MgB7 (Imma), Y substituting for Mg (12-fold site), 1 in 4 by HSE06 (remark: doubtful: it includes the strain energy of another functional's geometry) -> substitution energy 1.17 eV
Mn<sub>2</sub>InBiO<sub>6</sub> (R3), Sn<sub>Bi</sub>, 1/4 substitution by r2SCAN -> substitution energy -0.65 eV
TiMo3Si2C6 (P3m1), B substituting for C (site 5 of 6), 1 in 24 by r2SCAN (remark: doubtful: the cells may differ in a second way, such as a distortion that only some of them made, so their differences needn't come from the stated change) -> substitution energy 0.57 eV
WVS3Se (P3m1, #156), phosphorus-for-sulfur substitution (site 1 of 6), 1 in 18 by HSE06+D3(BJ) -> substitution energy 2.10 eV
Sr2AuCu (P21/m), La substituting for Sr (next to 3 Au and 4 Cu), 1 in 16 by PET-MAD-S 1.6 (machine-learned potential) -> substitution energy -0.07 eV
pilsenite (Bi4Te3) (R-3m), Pt substituting for Bi (6-fold site), 1 in 16 by MACE-MPA-0 (machine-learned potential) -> substitution energy 0.35 eV
CdHgSTe (I212121), Al substituting for Hg, 1 in 8 by HSE06 (remark: doubtful: it includes the strain energy of another functional's geometry) -> substitution energy -0.60 eV
BaPd3Ga2 (P6/mmm), Cd substituting for Ga, 1 in 12 by PBEsol -> substitution energy 0.76 eV
beta-InSe (P63/mmc), Sc substituting for In, 1 in 16 by PET-OMat-S (machine-learned potential) (remark: doubtful: it includes the strain energy of another functional's geometry) -> substitution energy -1.26 eV
Sn<sub>6</sub>MgCa (P4/mmm), Y<sub>Ca</sub>, 1/4 substitution by BEEF-vdW (remark: doubtful: it includes the strain energy of another functional's geometry) -> substitution energy -0.18 eV
ordered PbS0.25Se0.25Te0.5 (R-3m, #166), chlorine on the selenium site, 1 in 4 by optB88-vdW (remark: doubtful: it includes the strain energy of another functional's geometry) -> substitution energy -0.38 eV
ZnC (P-3m1), B<sub>C</sub>, 1/18 substitution by PET-OMat-S (machine-learned potential) (remark: doubtful: it includes the strain energy of another functional's geometry) -> substitution energy 0.84 eV
kotulskite (PdTe) (P63/mmc), Ru substituting for Pd, 1 in 16 by PBEsol -> substitution energy 0.88 eV
beta-ZrSi, Pt<sub>Si</sub>, 1/12 substitution by HSE06 -> substitution energy -0.19 eV
RbCs<sub>3</sub>S<sub>2</sub> (P-4m2), O<sub>S</sub>, 1/16 substitution by PBEsol -> substitution energy 0.55 eV
Cd<sub>7</sub>MgSSe<sub>7</sub> (P3m1), Al<sub>Cd</sub> (site 6 of 7), 1/21 substitution by PBEsol -> substitution energy 0.20 eV
SnTi<sub>3</sub> (Pm-3m), Ca<sub>Sn</sub>, 1/8 substitution by PET-MAD-S 1.6 (machine-learned potential) -> substitution energy 4.30 eV
Hg<sub>3</sub>MgSeTe<sub>3</sub> (R3m), As<sub>Te</sub> (next to 1 Hg and 3 Mg), 1/12 substitution by PBEsol -> substitution energy 1.31 eV
WCa<sub>3</sub>O<sub>6</sub> (R-3), Ta<sub>W</sub> (site 1 of 2), 1/4 substitution by SCAN+rVV10 (remark: doubtful: it includes the strain energy of another functional's geometry) -> substitution energy 0.02 eV
CaTaAs2 (R-3m), Ba substituting for Ca, 1 in 7 by r2SCAN -> substitution energy 0.76 eV
Zr<sub>3</sub>MgN<sub>4</sub> (I4/mmm), As<sub>N</sub> (next to 2 Mg and 4 Zr), 1/20 substitution by r2SCAN -> substitution energy 4.40 eV
NiZnAs (F-43m), Ag substituting for Ni, 1 in 8 by HSE06 (remark: doubtful: it includes the strain energy of another functional's geometry) -> substitution energy 1.22 eV
HP-clinoenstatite MgSiO<sub>3</sub>, Sb<sub>Si</sub>, 1/12 substitution by PBEsol+D3 (remark: doubtful: it includes the strain energy of another functional's geometry) -> substitution energy 7.04 eV
β-Ge3N4 (P63/m), Li substituting for Ge, 1 in 18 by PBEsol -> substitution energy 4.72 eV